{"formula": "Mg5Ag6Pb", "sg": "Immm", "xc": "DFT-LDA", "calculated bandgap energy [eV]": 0.00}
{"formula": "tetragonal Sr2Pt3AuGa4", "sg": "P-4m2, no. 115", "xc": "GGA-PBEsol", "remark": "doubtful", "DOS within ~0.2 eV of EF [states/eV per atom]": 0.509}
{"formula": "Ba2SrIrSe6", "sg": "Fm-3m", "xc": "r2SCAN meta-GGA", "length of lattice vector a [Å]": 10.62, "mass per unit volume [g cm⁻³]": 5.696, "⟨dNN⟩ [Å]": 2.755}
{"formula": "CH4N2O", "sg": "P21212", "case": "at 1 GPa", "xc": "RS-DDH", "calculated bandgap energy [eV]": 8.97}
{"formula": "cubic Cr3Ni", "sg": "Pm-3n, no. 223", "case": "(001) biaxial strain, ε = -1%", "xc": "r2SCAN meta-GGA", "calculated bandgap energy [eV]": 0.00}
{"formula": "W3Pb", "sg": "Pm-3n", "xc": "r²SCAN+rVV10", "volume [Å3/atom]": 17.0}
{"formula": "FeTi2Si2", "sg": "C2/m", "xc": "AM05", "remark": "doubtful: it includes the strain energy of another functional's geometry", "formation energy from the elements [eV/atom]": -0.82}
{"formula": "monoclinic Sc4AsTe4", "sg": "C2/m, no. 12", "xc": "MS1", "volume [Å3/atom]": 26.8}
{"formula": "rhombohedral Sc3AlTe6", "sg": "R-3, no. 148", "xc": "r2SCAN meta-GGA", "length of lattice vector a [Å]": 7.147, "lattice parameter c [Å]": 19.82, "mass per unit volume [g cm⁻³]": 5.269, "⟨dNN⟩ [Å]": 2.847}
{"formula": "monoclinic ScBiO3", "sg": "Cc, no. 9", "case": "uniaxial [001] strain of +1.5%, laterally clamped", "xc": "MACE-MPA-0+D3(BJ) (machine-learned potential)", "strain energy Es [meV/atom]": 1.979, "σ (uniaxial, tension positive) [GPa]": 3.034}
{"formula": "CdMnSe2", "sg": "Cm", "case": "+0.8% biaxial strain in the (001) plane", "xc": "GGA-PBEsol", "calculated bandgap energy [eV]": 0.78}
{"formula": "trigonal PbBi2O6", "sg": "P-31m, no. 162", "xc": "RPA@r²SCAN", "formation energy from the elements [eV/atom]": -0.98}
{"formula": "Ag2AlF5", "sg": "Immm", "xc": "GGA-PBEsol", "electron effective mass [m0]": 0.54}
{"formula": "Ru6Sn5P", "sg": "Immm", "xc": "PET-OMat-S (machine-learned potential)", "formation energy from the elements [eV/atom]": 0.00}
{"formula": "TaW2N3", "sg": "R32", "xc": "PET-MAD-S 1.6 (machine-learned potential)", "formation energy from the elements [eV/atom]": -0.56}
{"formula": "trigonal MgHg4S5", "sg": "P3m1, no. 156", "case": "P3m1-ordered, unlike-pair fraction 10%", "xc": "SOGGA11-X", "calculated direct band gap [eV]": 2.497}
{"formula": "tetragonal YPd5Se", "sg": "P4/mmm, no. 123", "case": "[001] axis strained uniaxially by -1.5%", "xc": "r2SCAN meta-GGA", "strain energy Es [meV/atom]": 0.844, "σ (uniaxial, tension positive) [GPa]": -1.164}
{"formula": "Cs2UO4", "sg": "I4/mmm", "xc": "r2SCAN meta-GGA", "calculated direct band gap [eV]": 2.084}
{"formula": "Sn6NO", "sg": "R-3", "case": "on the lattice of V6NO", "xc": "r2SCAN meta-GGA", "DOS within ~0.2 eV of EF [states/eV per atom]": 0.475}
{"formula": "FeCu2Al4", "sg": "R-3m", "xc": "r2SCAN meta-GGA", "formation energy from the elements [eV/atom]": -0.24}
{"formula": "monoclinic ZrSeS4", "sg": "P2/m, no. 10", "xc": "HSE06+D3", "calculated direct band gap [eV]": 1.648, "Hill-averaged shear modulus GH [GPa]": 19.61, "Hill Young's modulus EH [GPa]": 48.19, "Poisson's ratio (Hill)": 0.229}
{"formula": "hexagonal Hf4CdC2As", "sg": "P-6m2, no. 187", "xc": "GGA-PBEsol", "volume [Å3/atom]": 16.3}
{"formula": "orthorhombic MoNbS4", "sg": "Pmma, no. 51", "xc": "mBEEF", "remark": "doubtful: it includes the strain energy of another functional's geometry", "energy relative to the Pmmn ordering [meV/atom]": 0.123}
{"formula": "rhombohedral La4CuAg2In", "sg": "R-3m, no. 166", "xc": "SOGGA", "volume [Å3/atom]": 25.9}
{"formula": "tetragonal Al7PSb6", "sg": "I-4m2, no. 119", "xc": "r²SCAN+rVV10", "electron effective mass [m0]": 0.29}
{"formula": "orthorhombic TaRu2Al6", "sg": "Fmmm, no. 69", "xc": "r2SCAN meta-GGA", "formation energy from the elements [eV/atom]": -0.41}
{"formula": "hexagonal Fe4PtNi", "sg": "P6/mmm, no. 191", "case": "(0001) biaxial strain, ε = +1%", "xc": "DFT-LDA", "net spin moment [μ_B/atom]": 1.42}
{"formula": "U3O8", "sg": "P-62m", "xc": "MACE-MPA-0 (machine-learned potential)", "formation energy from the elements [eV/atom]": -3.39, "experimental value": "U3O8 (Amm2): formation enthalpy -854.4 kcal/mol (298 K, combustion calorimetry)"}
{"formula": "ZrV2Te4", "sg": "C2/m", "xc": "r2SCAN meta-GGA", "remark": "not the ground state", "DOS within ~0.2 eV of EF [states/eV per atom]": 0.537, "spin polarization near the Fermi level [%]": 24.25, "maximum local spin moment [Bohr magnetons]": 2.275}
{"formula": "zinc-blende SiSn", "case": "(111) biaxial strain, ε = -0.75%", "xc": "GFN1-xTB (tight binding)", "volume [Å3/atom]": 27.2}
{"formula": "orthorhombic Cs2AuBi", "sg": "Cmcm, no. 63", "xc": "DD-RSH-CAM", "calculated bandgap energy [eV]": 1.42}
{"formula": "monoclinic AgNCO", "sg": "Pm, no. 6", "xc": "r²SCAN+D3(BJ)", "volume [Å3/atom]": 13.6}